Computed values

WNiRh in C2/m, 2 + 2 superlattice by SevenNet-0 (machine-learned potential) => Hill shear modulus 59.97 GPa, VRH-averaged elastic modulus E 167.8 GPa, ν (Hill average) 0.400, polycrystalline longitudinal elastic wave velocity vl 5.078 km/s, polycrystalline shear wave velocity 2.077 km/s, Debye characteristic temperature from elastic data 292.1 K
Ba2ZrNbO6 in Pmma, no. 51, 2:2 superlattice by MACE-MPA-0 (machine-learned potential) => heat of formation -3.14 eV/atom
rhombohedral bismuth by r²SCAN => density of states within about 0.4 eV of the Fermi energy 0.154 states/eV per atom
HfZrGe4 in Amm2, no. 38, 1:1 superlattice by vdW-DF3-opt2 => density of states within about 0.4 eV of the Fermi energy 0.297 states/eV per atom
NbMoNi6 in P-6m2, 1 + 1 superlattice by LDA (remark: doubtful: it includes the strain energy of another functional's geometry) => heat of formation -0.21 eV/atom
AgCuCdSnSe4 in I-4 by MACE-MPA-0 (machine-learned potential) => Hill shear modulus 13.61 GPa, VRH-averaged elastic modulus E 37.05 GPa, stiffness matrix element C11 52.68 GPa, stiffness matrix element C12 37.34 GPa, stiffness matrix element C13 40.50 GPa, stiffness matrix element C33 60.54 GPa
Rh2BiSbS2 in P2_1, no. 4, 2:2 superlattice by GGA-PBEsol => electron effective mass m* 0.34 mₑ
CaMgTaN3 in C2, no. 5 by PET-MAD-S 1.6 (machine-learned potential) => Debye characteristic temperature from elastic data 450.8 K
manganese telluride in Fm-3m, no. 225 by r²SCAN (remark: not the ground state) => calculated energy band gap 0.00 eV; vs observed: MnTe (NiAs type, P63/mmc): band gap 1.27 eV
La2ScGaC in P4/mmm by OFR2 => density of states within about 0.4 eV of the Fermi energy 0.633 states/eV per atom
Gd2VAsO8 in Pmma, no. 51, 2:2 superlattice by GGA-PBEsol => Hill shear modulus 48.99 GPa, VRH-averaged elastic modulus E 130.8 GPa, largest atomic spin magnetic moment 6.880 μ_B, ν (Hill average) 0.334, polycrystalline longitudinal elastic wave velocity vl 5.815 km/s, polycrystalline shear wave velocity 2.900 km/s
KInSb in C2/m by GGA-PBEsol => average volume per atom 35.4 Å³/atom
Zr2CN in Pmmm, no. 47, 3:3 superlattice by GGA-PBEsol => bulk modulus 251 GPa
Ru2CuAl2 in I4mm by r²SCAN => average volume per atom 13.1 Å³/atom
Ce2Co2SiGeH2 in P4mm, no. 99, 1:1 superlattice by MACE-MPA-0 (machine-learned potential) => Hill shear modulus 58.63 GPa, VRH-averaged elastic modulus E 146.0 GPa, highest Γ-point phonon frequency of the simulation cell 868.8 cm-1, ν (Hill average) 0.245, polycrystalline longitudinal elastic wave velocity vl 4.916 km/s, polycrystalline shear wave velocity 2.858 km/s
SnAsSe3, sheet, double layer, interlayer rotation 180°, Se over a subsurface Se site by HSE06+D3(BJ) => calculated energy band gap 0.00 eV